Calculated properties

When one impact of a neutral 50 eV Ar atom on adsorbate-free TiN(100) (incident at 55° from the normal, on a line that passes 1.00 Å from N at the top and 0.68 Å from Ti 0.2 Å below the top, slab at 0 K) is calculated with r2SCAN molecular dynamics (remark: one trajectory, not a mean), the Ar projectile depth at deepest penetration (from the topmost host atom, positive downward) is -1.03 Å, the minimum projectile–N distance along the trajectory is 1.60 Å, the minimum projectile–Ti distance along the trajectory is 1.64 Å, the peak recoil kinetic energy of any single Ti atom in the slab is 7.35 eV and the peak recoil kinetic energy of any single N atom in the slab is 6.52 eV.